{"formula": "hydrogen interstitial defect in amorphous In-Ga-Zn oxide of metal composition In:Ga:Zn = 3:2:1", "case": "q = +1, H attached to an O that binds Ga at 1.97 Å, In at 2.22 Å and In at 2.47 Å, with the second-nearest O 1.93 Å from H", "xc": "DFT (r2SCAN)", "remark": "a learned potential made the glass; this method's wavenumbers just missed their lab check", "harmonic O–H stretch wavenumber [cm^-1]": 3545, "O–H bond distance [Å]": 0.975, "QB(H) [e]": 0.60}
{"formula": "hydrogen interstitial defect in amorphous In-Ga-Zn oxide of metal composition In:Ga:Zn = 1:1:2", "case": "defect charge -1, OH group bound through O to two Zn (2.05, 2.24 Å) and one In (2.24 Å), next-nearest O at 2.28 Å from H", "xc": "DFT (r2SCAN)", "remark": "a learned potential made the glass; this method's wavenumbers just missed their lab check", "harmonic O–H stretch wavenumber [cm^-1]": 3639, "O–H bond distance [Å]": 0.972, "QB(H) [e]": 0.57}